Calculated properties

Formula, Space group, System, Functional, Thermal expansion anisotropy (α_max − α_min along the cell axes) from 300 K to 800 K in MD with a universal potential [ppm/K]
CoNi14In7, Amm2, temperature: 800, PET-OMat, 3.1